[r2SCAN+rVV10] rhombohedral Pb3As2Te2S4 (R-3m, No. 166): mean Bader effective charge Q_B of Pb = 1.04 e, mean Bader effective charge Q_B of As = 0.44 e, mean Bader effective charge Q_B of Te = -0.11 e, mean Bader effective charge Q_B of S = -0.95 e
[DFT-r2SCAN] tetragonal La5CuGa4 (P4/mmm, No. 123): mean Bader effective charge Q_B of La = 1.20 e, mean Bader effective charge Q_B of Cu = -1.13 e, mean Bader effective charge Q_B of Ga = -1.21 e